Computed values

Crystal & Symmetry & Case & Theory & Remark & Result \\
\hline
CoGa6La & P4/mmm & neutral gallium-on-lanthanum antisite (Ga_La), 32-atom cell & DFT-HSE06 & - & DOS near E_F (about ±0.4 eV) 0.317 states/eV per atom \\
Ir4Mg8Sr & I4/mmm & neutral boron interstitial (B_i), 52-atom cell, from the pure elements & DFT-PBEsol & doubtful: the cells may differ in a second way, such as a distortion that only some of them made, so their differences needn't come from the stated change & formation enthalpy 0.28 eV \\
AlB3N4 & P-43m & neutral nitrogen self-interstitial (N_i), 32-atom cell, from the pure elements & PBEsol+D3(BJ) & doubtful: it includes the strain energy of another functional's geometry & formation enthalpy 4.86 eV \\
BeSe & P4/nmm & phosphorus at the selenium position (P_Se), 1 in 16 & PET-OMat-S+D3(BJ) (machine-learned potential) & - & energy of substitution 1.97 eV \\
AgMg5Rh & P4/mmm & neutral magnesium vacancy defect (Vac_Mg) (11-fold site), 28-atom cell, from the pure elements & DFT-HSE06 & doubtful: it includes the strain energy of another functional's geometry & formation enthalpy 0.51 eV \\
TlInBr3 & R3 & Hg substituting for In (site 2 of 2), 1 in 6 & DFT-r2SCAN & - & lattice constant a 7.851 angstrom; cell length c 20.14 angstrom; ⟨d⟩ from the doped site to its 6 NNs 2.885 angstrom; relative change in volume per atom -2.218 % \\
Ge2In3La3Ni & P-62m & (10-10) surface plane, 12.9 Å film & DFT-PBEsol & - & surface formation energy 0.96 J m⁻² \\
ordered NbW0.8Mo0.2 & P4/mmm & (101) surface plane, 12.6 Å film & r2SCAN+SOC & - & vacuum work function 3.86 eV \\
I6MnRb2 & Fm-3m & (111) surface plane, 19.2 Å film & DFT-r2SCAN & - & surface formation energy 0.08 J m⁻² \\
Pt5Ta & C2/m & (010) surface plane, 7.8 Å film & DFT-HSE06 & - & calculated energy gap 0.00 eV \\
Ta3Pt & Pm-3n & neutral Ta vacancy, 32-atom cell & DFT-HSE06 & - & DOS near E_F (about ±0.4 eV) 0.624 states/eV per atom \\
Sn3SiGe & Imma & - & DFT (LDA) & - & V/N 27.7 Å^3/atom \\